Computed values

crystal, case, functional, remark, result
amorphous indium gallium zinc oxide with an atomic ratio of In:Ga:Zn = 4:2:3, "O atom (bonded to 2 In and 1 Zn; 2.98 Å from the defect) at an O vacancy (charge 0; the missing O was bonded to 3 In and 1 Zn; nearest metals In at 1.8 Å, Zn at 1.8 Å, In at 2.5 Å, In at 3.1 Å and Zn at 3.6 Å)", LAK on r2SCAN geometries, "such values missed their lab check; a learned potential made the glass; the sign means little, as η is near 1", quadrupole coupling C_Q of ¹⁷O -3.15 MHz
low-density amorphous InGaZnO4 (4.75 g/cm³), "O atom (neighbours Ga at 1.83 Å (which has 3 O), In at 2.03 Å (5 O), Zn at 2.10 Å (4 O); 3.14 Å from the defect) at an O vacancy (charge 0; the missing O was bonded to 1 In, 1 Ga and 1 Zn; nearest metals In at 1.6 Å, Ga at 1.7 Å, Zn at 1.8 Å, In at 3.7 Å and Zn at 4.0 Å)", HSE06 on r2SCAN geometries, such values missed their lab check; a learned potential made the glass, quadrupole coupling C_Q of ¹⁷O -5.23 MHz; field-gradient asymmetry η 0.59